Simulation summary

Formula; Case; Method; TS distance between the Sn and Ge atoms that become bonded [Å]; d(H–H) at the TS (bond formed) [Å]; d(Sn–H) at the TS (bond cleaved) [Å]; d(Ge–H) at the TS (bond cleaved) [Å]; Lower bound on the imaginary frequency of the transition state [cm-1]
H-terminated Si(001)-(2×1); "reaction SnH4(g) + H* → SnH3* + H2(g) (exchange with a surface group; the two bonds swap partners) at a surface Ge atom next to Ge, A = 2.36 nm² per surface cell"; r2SCAN+rVV10; 3.55; 0.82; 2.25; 2.25; 262